Computed values

(100)-oriented Ba2ScO4 surface (I4/mmm), 6.2 Å film | HSE03 | WF: 4.9 eV
BaMgZn2Ga2 (P-3m1) | r2SCAN meta-GGA | mean atomic volume: 22 Å³ per atom
HfRhSi (Pnma) | HSE06 hybrid DFT (remark: doubtful: it includes the strain energy of another functional's geometry) | formation energy per atom: -1.2 eV per atom
InGa3Al2P6 (C2) | MACE-MPA-0 (machine-learned potential) | polycrystalline shear modulus in the Voigt-Reuss-Hill approximation: 41.32 GPa | VRH Young's modulus: 106.4 GPa | Poisson's ratio from the Hill-averaged bulk and shear moduli: 0.288 | empirical Vickers hardness estimate: 6.239 GPa | polycrystalline longitudinal sound velocity: 6.220 km s⁻¹ | isotropic aggregate VS: 3.397 km s⁻¹
(10-11)-oriented HfV6Sn6 surface (P6/mmm), 12.4 Å film | r2SCAN+rVV10+SOC | WF: 4.5 eV
YCuW2O8 (P-1) | HSE06 hybrid DFT | calculated bandgap: 2.1 eV
Mg3Pb5S7Se (Cm), neutral S vacancy (site 5 of 7), 48-atom cell | r2SCAN meta-GGA | calculated ε(lowest unoccupied) − ε(highest occupied): 0.000 eV
TaMo3S3Se5 (P3m1), neutral interstitial copper atom, 36-atom cell | rev-vdW-DF2 | largest displacement of a host atom: 0.115 angstrom
Y4Ag3Zn (P4/mmm) | HSE06 hybrid DFT (remark: doubtful: it includes the strain energy of another functional's geometry) | formation energy per atom: -0.4 eV per atom
RuRh7Pt4 (P-3m1) | PBEsol+DMFT | largest persistent d-electron local moment in the paramagnet: 0.208 Bohr magnetons | maximum instantaneous local moment of a d shell: 1.614 Bohr magnetons
Hf3Ni4Ge2Si2 (C2/m), substitutional indium impurity at the silicon site, 1 in 6 | r2SCAN+SOC (remark: doubtful: it includes the strain energy of another functional's geometry) | substitution energy E_sub: 2.2 eV
Fe6Ni8AlGa (Cmmm) | HISS | calculated bandgap: 0.0 eV
Sr3AuIn3Ge2 (P31m), neutral germanium vacancy, 27-atom cell | DFT (PBEsol) | DOS within ~0.4 eV of EF: 0.304 states/eV per atom
Sn3GeS4Se4, neutral selenium vacancy (site 1 of 4) in a sheet, 36-atom cell, from the pure elements | vdW-DF-C09 (remark: doubtful: it includes the strain energy of another functional's geometry) | energy of formation: 1.1 eV
Sc2MnNiO6 (P21/c), neutral O vacancy (site 2 of 3), 40-atom cell | r2SCAN meta-GGA (remark: not the ground state) | net spin magnetization integrated over the cell: 20 Bohr magnetons | largest local magnetic moment (spin contribution): 3.202 Bohr magnetons
(001)-oriented CoTeO3 surface (Pnma), 5.3 Å film | PBEsol+DMFT (remark: not the ground state) | largest persistent d-electron local moment in the paramagnet: 2.877 Bohr magnetons | maximum instantaneous local moment of a d shell: 2.905 Bohr magnetons
PtTa2S4Se2 (C2/m), 2D form, 2 layers | DFT-LDA | WF: 5.5 eV
Rb2TeO2F4 (C2/m) | DFT (PBEsol) | min. optical phonon freq. at Γ (imag. as negative): 52.18 cm^-1
Cd3HgSe4 (Pmn2_1), substitutional arsenic impurity at the selenium site (site 1 of 3), 1 in 16 | optPBE-vdW (remark: doubtful: it includes the strain energy of another functional's geometry) | substitution energy E_sub: 1.8 eV
Cd3Zn4Se7 (R3), neutral selenium vacancy (next to 1 Cd and 3 Zn), 28-atom cell, from the pure elements | MACE-MPA-0+D3(BJ) (machine-learned potential) | energy of formation: 3.3 eV
Sn4PtS10 (P-3m1), substitutional phosphorus impurity at the sulfur site (site 3 of 5), 1 in 30 | r2SCAN+D3(BJ) | lattice parameter a: 3.648 angstrom | unit cell dimension c: 28.66 angstrom | average bond length at the dopant site (3 nearest neighbors): 2.557 angstrom | volume change per atom: -0.276 %
hexagonal WSi2, substitutional ruthenium impurity at the silicon site, 2.78% Ru | r2SCAN meta-GGA | lattice parameter a: 4.621 angstrom | unit cell dimension c: 6.541 angstrom | average bond length at the dopant site (10 nearest neighbors): 2.612 angstrom | volume change per atom: 0.741 %
InAl5As5Sb (Pm), neutral arsenic on the aluminum site (site 5 of 5), 24-atom cell | r2SCAN meta-GGA | average outward displacement of the defect's nearest neighbors: 0.146 angstrom | largest displacement of a host atom: 0.166 angstrom
NiIn2GeO6 (R3) | r2SCAN+rVV10 | largest local magnetic moment (spin contribution): 1.679 Bohr magnetons